DFT results

MACE-MPA-0 (machine-learned potential) gives SrCoPdGa (Pmm2) (1 + 1 superlattice) a shear modulus (Hill average) of 20.05 GPa, a Young's modulus (Hill average) of 51.68 GPa, a highest zone-centre vibration of the computed cell of 243.9 cm⁻¹, a Poisson's ratio (Hill average) of 0.289, a longitudinal speed of sound in a polycrystal of 3.298 km/s and a transverse speed of sound in a polycrystal of 1.797 km/s.
PET-OMat-S (machine-learned potential) gives CoRuCuAl2 (Pmn21) (2 + 2 superlattice) a shear modulus (Hill average) of 79.27 GPa, a Young's modulus (Hill average) of 205.2 GPa, a Poisson's ratio (Hill average) of 0.294, a longitudinal speed of sound in a polycrystal of 6.103 km/s, a transverse speed of sound in a polycrystal of 3.297 km/s and an elastic Debye temperature of 470.3 K.
SevenNet-0 (machine-learned potential) predicts that cubic HfPtNi4 (F-43m, cubic) has a shear modulus (Hill average) of 66.61 GPa, a Young's modulus (Hill average) of 180.7 GPa, an elastic constant C11 of 284.8 GPa, an elastic constant C12 of 172.6 GPa, an elastic constant C44 of 74.68 GPa and a Poisson's ratio (Hill average) of 0.357.
MEAM (force field) predicts that orthorhombic Fe3Co (Pmmn, orthorhombic) has a shear modulus (Hill average) of 26.75 GPa, a Young's modulus (Hill average) of 76.91 GPa, a highest zone-centre vibration of the computed cell of 282.7 cm⁻¹, a Poisson's ratio (Hill average) of 0.438, a longitudinal speed of sound in a polycrystal of 5.469 km/s and a transverse speed of sound in a polycrystal of 1.820 km/s.
PET-OMat-S (machine-learned potential) gives Ti2WAl2Ga (C2/m) a shear modulus (Hill average) of 82.82 GPa, a Young's modulus (Hill average) of 204.9 GPa, a highest zone-centre vibration of the computed cell of 496.9 cm⁻¹, a Poisson's ratio (Hill average) of 0.237, a longitudinal speed of sound in a polycrystal of 5.917 km/s and a transverse speed of sound in a polycrystal of 3.474 km/s.
MACE-MPA-0 (machine-learned potential) predicts that orthorhombic MgIrRuCoC (Pmmm, orthorhombic) (superlattice period 1 + 1) has a shear modulus (Hill average) of 101.5 GPa, a Young's modulus (Hill average) of 262.1 GPa, a highest zone-centre vibration of the computed cell of 514.2 cm⁻¹, a Poisson's ratio (Hill average) of 0.292, a longitudinal speed of sound in a polycrystal of 5.770 km/s and a transverse speed of sound in a polycrystal of 3.130 km/s.
PET-OMat-S (machine-learned potential) gives rhombohedral Ca2La2Zn2Al (R-3m, rhombohedral) (superlattice period 2 + 2) a shear modulus (Hill average) of 10.25 GPa, a Young's modulus (Hill average) of 27.58 GPa, an elastic constant C11 of 51.21 GPa, an elastic constant C12 of 23.79 GPa, an elastic constant C13 of 14.74 GPa and an elastic constant C33 of 59.43 GPa.
PET-OMat-S (machine-learned potential) gives tetragonal La2Au8InAg (P-4m2, tetragonal) (superlattice period 1 + 1) a shear modulus (Hill average) of 21.76 GPa, a Young's modulus (Hill average) of 60.85 GPa, a Poisson's ratio (Hill average) of 0.398, a longitudinal speed of sound in a polycrystal of 3.083 km/s, a transverse speed of sound in a polycrystal of 1.269 km/s and an elastic Debye temperature of 154.3 K.
MACE-MPA-0 (machine-learned potential) predicts that hexagonal ordered Cu5Al0.5In0.5 (P-62m, hexagonal) (superlattice period 1 + 1) has a shear modulus (Hill average) of 39.30 GPa, a Young's modulus (Hill average) of 106.5 GPa, an elastic constant C11 of 174.1 GPa, an elastic constant C12 of 116.0 GPa, an elastic constant C13 of 76.20 GPa and an elastic constant C33 of 221.9 GPa.
PET-OMat-S (machine-learned potential) predicts that cubic Ti6NiPt (F4_132, cubic) (superlattice period 2 + 2) has a shear modulus (Hill average) of 51.45 GPa, a Young's modulus (Hill average) of 137.4 GPa, a Poisson's ratio (Hill average) of 0.336, a longitudinal speed of sound in a polycrystal of 5.364 km/s, a transverse speed of sound in a polycrystal of 2.669 km/s and an elastic Debye temperature of 357.3 K.
MACE-MPA-0 (machine-learned potential) predicts that Rh8CuNi (P4/nmm) (2 + 2 superlattice) has a shear modulus (Hill average) of 114.7 GPa, a Young's modulus (Hill average) of 296.8 GPa, a Poisson's ratio (Hill average) of 0.294, a longitudinal speed of sound in a polycrystal of 5.853 km/s, a transverse speed of sound in a polycrystal of 3.162 km/s and an elastic Debye temperature of 439.2 K.
PET-OMat-S (machine-learned potential) predicts that trigonal HfNiAuAl (P-3m1, trigonal) has a shear modulus (Hill average) of 58.47 GPa, a Young's modulus (Hill average) of 154.4 GPa, an elastic constant C11 of 229.9 GPa, an elastic constant C12 of 112.5 GPa, an elastic constant C13 of 95.49 GPa and an elastic constant C33 of 221.5 GPa.